Calculated properties

compound; case; method; remark; result
the reaction SiN(CH3)2* → N(CH3)2* + Si* on Si-terminated C54-TiSi2(111); -; rev-vdW-DF2; "not checked against measurements; the surface itself rearranges"; reaction energy at infinite separation of the adsorbed species -0.15 eV
BN* + * → B* + N* on Si-terminated tetragonal WSi2(112), with * a surface site; -; rev-vdW-DF2; "not checked against measurements; the surface itself rearranges; an adsorbed atom has sunk below the surface"; reaction energy at infinite separation of the adsorbed species -0.04 eV
amorphous Ta2O5 surface with an OH density of 4.7 nm⁻²; "reaction MoCl5 → MoCl4* + Cl* at a full inhibitor layer of ethanol (bound by EtOH + OH* → C2H5O* + H2O; 4.7 per nm²), less one molecule per cell,, 1.27 nm² surface unit cell"; r²SCAN+rVV10; "not checked against measurements; one patch of a glass that a learned potential made; other bonds change too; the slab has a lower form"; reaction energy with the products still adsorbed, referenced to the separated reactants -0.24 eV
the reaction CH2C* → CHC* + H* on Mo(111); -; RPBE//rev-vdW-DF2; not checked against measurements; reaction energy at infinite separation of the adsorbed species -0.49 eV
bare IrO2(110); etch step XeF2(g) → F (on 1 Ir) + XeF (near the surface, with no covalent bond to it) (XeF2 breaking its Xe-F bond), 1.20 nm² cell; RPBE//r²SCAN+rVV10; "not checked against measurements; its electronic state is in doubt"; ΔE_rxn (separated reactants → product) -1.92 eV
CH3C(C)C(CH2)(CH3)O(ads) → CH3C(C)C(CH)(CH3)O(ads) + H(ads) on the Ru(0001) surface; -; optB88-vdW//rev-vdW-DF2; not checked against measurements; reaction energy at infinite separation of the adsorbed species 0.01 eV
*Ni(PF3)2 → *Ni(PF3) + *PF3 on the Si-terminated (111) facet of NiSi2; -; r²SCAN+rVV10//rev-vdW-DF2; this method puts whole depositions too far uphill; reaction energy at infinite separation of the adsorbed species 0.11 eV
amorphous SiO2 with 4.1 OH per nm²; "reaction O-H* + HfCl4 → O-HfCl3* + HCl at a full inhibitor layer of butyl(dimethylamino)dimethylsilane (bound by SiMe2(nBu)(NMe2) + H* → SiC6H15* + C2H7N; 2.1 per nm²), 1.45 nm² cell"; rev-vdW-DF2//r²SCAN+rVV10; "not checked against measurements; one patch of a glass that a learned potential made; the separated products may be too high; the slab has a lower form"; reaction energy to the fully separated products, referenced to the separated reactants 0.13 eV